formula, space group, method, per-atom electron population of the occupied Pt(5d) states, VBM-referenced center of mass of the occupied Pt 5d partial DOS [eV], per-atom electron population of the occupied Ga(4s) states, VBM-referenced center of mass of the occupied Ga 4s partial DOS [eV], per-atom electron population of the occupied Ga(4p) states, per-atom electron population of the occupied I(5p) states
PtGa2I4Cl4, #12, r2SCAN+rVV10, 8.9, -1.77, 1.0, -7.92, 1.6, 5.0